Calculated properties

Formula & Symmetry & System & Method & Remark & Result & lab value \\
\hline
VMnMgF$_6$ & P4$_2$nm & for T = 300 K & r²SCAN+U & - & κ$_L$,a 7.3 W/(m·K); phonon thermal conductivity along b 7.3 W/(m·K); lattice thermal conductivity along [001] 8.9 W/(m·K) & - \\
ordered AgGa$_{0.5}$Al$_{0.5}$O$_2$ & I$\bar{4}$ & - & r²SCAN with spin–orbit coupling & The undoped crystal's own electrons and holes change the coefficient by 10 μV/K or more up to 10¹⁸ per cm³ at 600 K and up to 10¹⁹ at 900 K, and the second set's often at heavier doping and lower temperature too. Those values, of which some even have their sign reversed, hang on the gap, and on giving electrons and holes the same relaxation time. r2SCAN usually makes a gap too narrow. HSE06 gives these bands a gap of 1.95 eV & undoped Seebeck coefficient α at 600 K (scattering rate ∝ DOS) -599 μV K⁻¹; undoped Seebeck coefficient α at 900 K (scattering rate ∝ DOS) -380 μV K⁻¹ & - \\
La2YRhO6 & P21/c & - & DFT (r2SCAN) & - & maximum polar-mode LO frequency ω$_{LO}$ 635 cm-1 & - \\
ordered In$_{0.2}$Al$_{0.8}$Sb & Imm2 & p-type carriers & HSE06 with spin–orbit coupling & - & Seebeck coefficient S at T = 300 K and doping concentration 1e+18 cm⁻³ 389 μV K⁻¹; Seebeck coefficient S at T = 300 K and doping concentration 1e+19 cm⁻³ 214 μV K⁻¹; Seebeck coefficient S at T = 300 K and doping concentration 1e+20 cm⁻³ 90 μV K⁻¹; Seebeck coefficient S at T = 300 K and doping concentration 1e+21 cm⁻³ 22 μV K⁻¹ & - \\
Bi14O16(SeO4)5 & C2 & - & DFT (r2SCAN) & - & electron polaron coupling constant α 3.19; stabilisation energy of the electron polaron 146 meV; electron polaron effective mass 1.9 m0; effective LO phonon energy ħω_LO 44 meV & - \\
cobalt phosphosulfide (CoPS) & Pbca & electron carriers & HSE06 with spin–orbit coupling & - & Seebeck coefficient S at T = 600 K and doping concentration 1e+18 cm⁻³ -707 μV K⁻¹; Seebeck coefficient S at T = 600 K and doping concentration 1e+19 cm⁻³ -509 μV K⁻¹; Seebeck coefficient S at T = 600 K and doping concentration 1e+20 cm⁻³ -320 μV K⁻¹; Seebeck coefficient S at T = 600 K and doping concentration 1e+21 cm⁻³ -175 μV K⁻¹ & - \\
Zr$_3$Si$_2$ & P4/mbm & - & DFT (r2SCAN) & - & plasma frequency along the a axis 3.4 eV; Drude plasma energy ħω_p in the c direction 3.8 eV & - \\
coffinite (uranium(IV) silicate) & - & - & r²SCAN+U and HSE06 & - & maximum polar-mode LO frequency ω$_{LO}$ 1037 cm-1 & - \\
Ru$_3$Sr$_6$O$_{14}$ & P3 & - & DFT (r2SCAN) & - & formation energy from the elements -2.17 eV per atom & - \\
ZnBeSi$_2$As$_4$ & I$\bar{4}$ & for T = 600 K & DFT (r2SCAN) & - & κ$_L$,a 18 W/(m·K); phonon thermal conductivity along b 18 W/(m·K); lattice thermal conductivity along [001] 16 W/(m·K) & - \\
ordered Mg$_{0.5}$Zn$_{0.5}$Se & P$\bar{4}$m2 & electron carriers & PBEsol on HSE06 bands & - & m*$_{DOS}$ (all valleys, 300 K) 0.17 m0; effective density of states (300 K) 0.18 ×10¹⁹ per cm³; modeled Seebeck coefficient at a carrier concentration of 1 × 10¹⁸ cm⁻³ and 300 K -230 μV K⁻¹; modeled (S²σ)_max at 300 K 4.1 μW/(cm K²); optical permittivity ε$_{opt}$ 5.00; total dielectric constant (electronic + ionic) 7.8 & - \\
MgBeSe2 & Cm & at 300 K & DFT (r2SCAN) & - & κ$_L$,a 16 W/(m·K); phonon thermal conductivity along b 21 W/(m·K); lattice thermal conductivity along [001] 17 W/(m·K) & - \\
GaCu$_2$GdSr$_2$O$_7$ & Ima2 & - & hybrid DFT (HSE06) & - & optical permittivity ε$_{opt}$ 4.18; refractive index n 2.04; birefringence Δn 0.146; electronic zero-frequency reflectivity R(0) 0.118; electronic polarizability 20.8 Å³ per formula unit & - \\
Dion–Jacobson Ta$_2$NdCsO$_7$ & P4/mmm & p-type carriers & r²SCAN with spin–orbit coupling & - & maximum S²σ/τ at 300 K 12 ×10¹⁰ W/(m K² s); maximum S²σ/τ at 600 K 28 ×10¹⁰ W/(m K² s); maximum S²σ/τ at 900 K 37 ×10¹⁰ W/(m K² s) & - \\
CaSc$_3$B$_4$O$_{12}$ & R32 & - & DFT (r2SCAN) & - & Ca phonon band center 155 cm-1; Sc phonon band center 242 cm-1; B phonon band center 849 cm-1; O phonon band center 467 cm-1 & - \\
PdK$_2$S$_2$ & Immm & p-type carriers & r²SCAN with spin–orbit coupling & The undoped crystal's own electrons and holes change the coefficient by 10 μV/K or more up to 10¹⁸ per cm³ at 900 K, and the second set's often at heavier doping and lower temperature too. Those values hang on the gap, and on giving electrons and holes the same relaxation time. r2SCAN usually makes a gap too narrow. HSE06 gives these bands a gap of 2.24 eV & Seebeck coefficient S at T = 300 K and doping concentration 1e+18 cm⁻³ 734 μV K⁻¹; Seebeck coefficient S at T = 300 K and doping concentration 1e+19 cm⁻³ 536 μV K⁻¹; Seebeck coefficient S at T = 300 K and doping concentration 1e+20 cm⁻³ 338 μV K⁻¹; Seebeck coefficient S at T = 300 K and doping concentration 1e+21 cm⁻³ 146 μV K⁻¹ & - \\
D019 MoRh3 & P63/mmc & - & DFT (r2SCAN) & - & superconducting critical temperature T$_c$ at μ* = 0.10 2.0 K; superconducting critical temperature T$_c$ at μ* = 0.16 0.48 K & - \\
CoBiBa$_2$O$_6$ & I4/mmm & Ba 3d level, reference: barium, in space group 229 & DFT (r2SCAN) & - & binding energy below the valence band edge 778.38 eV; shift in binding energy -2.12 eV; initial-state core-level shift -3.67 eV; final-state contribution to the CLS 1.55 eV & - \\
LaDy3S6 & P21/m & - & DFT (r2SCAN) & - & shortest Dy–S bond length 2.66 Å; shortest La–S bond length 2.94 Å & - \\
cesium hexachloroplumbate(IV) (Cs$_2$PbCl$_6$) & Fm$\bar{3}$m & p-type carriers & r²SCAN with spin–orbit coupling & - & Seebeck coefficient S at T = 300 K and doping concentration 1e+18 cm⁻³ 730 μV K⁻¹; Seebeck coefficient S at T = 300 K and doping concentration 1e+19 cm⁻³ 532 μV K⁻¹; Seebeck coefficient S at T = 300 K and doping concentration 1e+20 cm⁻³ 335 μV K⁻¹; Seebeck coefficient S at T = 300 K and doping concentration 1e+21 cm⁻³ 147 μV K⁻¹ & - \\
K3GeSe3 & C2/m & - & r²SCAN+rVV10 & - & phonon cutoff frequency 299 cm-1; average phonon wavenumber 125 cm-1; Θ$_D$ from the first moment of the phonon DOS 239 K; width of the widest forbidden frequency range between phonon bands 38 cm-1; zero-point energy 23.2 meV atom⁻¹; constant-volume specific heat capacity at 298 K 0.394 J/g·K & - \\
Rh$_3$ScO$_6$ & Cmmm & - & DFT (r2SCAN) & - & formation energy from the elements -1.59 eV per atom & - \\
BaSnSi3O9 & P-6c2 & - & hybrid DFT (HSE06) & - & optical permittivity ε$_{opt}$ 2.68; refractive index n 1.64; birefringence Δn 0.019; electronic zero-frequency reflectivity R(0) 0.059; electronic polarizability 16.8 Å³ per formula unit & refractive index 1.685 (pabstite, at 589 nm, in the basal plane) \\
MnLa$_2$N$_3$ & Immm & for T = 300 K & DFT (r2SCAN) & - & lattice thermal conductivity κ$_L$ 9.9 W/(m·K); lattice thermal conductivity κ$_{pure}$ of isotopically pure material 9.9 W/(m·K); phonon thermal conductivity for a grain size of 100 nm 7.0 W/(m·K); lattice component of thermal diffusivity 4.3 mm²/s; volumetric heat capacity at constant volume 2.29 MJ/(m³ K); C$_v$-weighted anharmonic phonon linewidth as % of frequency 1.7 & - \\